Compound, Symmetry, Case, Method, r2SCAN-calculated energy of nondissociative adsorption of CH₄ [eV]
(112̄) Y₅Ir₂O₁₂ surface, C2/m, -, DFT (r2SCAN), -0.21
(110) MnRuIrSi surface, F4̄3m, -, DFT (r2SCAN), -0.08
Ca12RhCu11As12, P-62m, (11-24) surface, DFT (r2SCAN), -0.20
Ba4Zn5As4O3, C2221, (170) surface, DFT (r2SCAN), -0.17
(101̄0) Zn₂TiON₂ surface, P6₃mc, -, DFT (r2SCAN), -0.50
Ni12In6TaTe12, P21/m, (010) surface, DFT (r2SCAN), -0.47
(110) La₅Tl₂ surface, C2/c, -, DFT (r2SCAN), -0.18
(100) RhVO₄ surface, I4₁md, -, DFT (r2SCAN), -0.54
(111) LaIr₂B₂ surface, Fddd, -, DFT (r2SCAN), -0.21
(100) ThHf₇C₈ surface, Fm3̄m, -, DFT (r2SCAN), -0.11
(001) SrHfN₂ surface, P4/nmm, -, DFT (r2SCAN), -0.14
(001) CaThB₄C₄ surface, P4/mnc, -, DFT (r2SCAN), -0.25